DFT results

[an independent-particle absorption spectrum (r2SCAN+rVV10, shifted to HSE06's gap)] TiNBr (space group Pca2_1), gap: HSE06, wavelength: 589, thickness: 500: V-number = 10.3
[an independent-particle absorption spectrum (r2SCAN+rVV10, shifted to G0W0's gap)] Rb2O2 (space group Immm), gap: G0W0, wavelength: 589, thickness: 500: V-number = 50.3
[an independent-particle absorption spectrum (r2SCAN, shifted to HSE06's gap)] LiReO4 (space group P3_121), gap: HSE06, wavelength: 589, thickness: 500: V-number = 30.5
[an independent-particle absorption spectrum (r2SCAN, shifted to HSE06's gap)] LiAg2IrF6 (space group R-3), gap: HSE06, wavelength: 589, thickness: 500: V-number = 39.7